Q: What does r2SCAN+rVV10 give for the reaction SbH3(g) → SbH2* + H* (dissociative adsorption) at the two atoms of the upper terrace's last dimer (bare Si and bare Si) on bare Si(001)-(2×1) surface with rebonded SB steps (cell cross-section 4.73 nm² parallel to the surface) (remark: the steps were kept buckled, though a level form with spins is lower in some methods)?
A: The Sb-Si bond length of the newly formed bond in the product is 2.60 Å and the H-Si bond length of the newly formed bond in the product is 1.49 Å.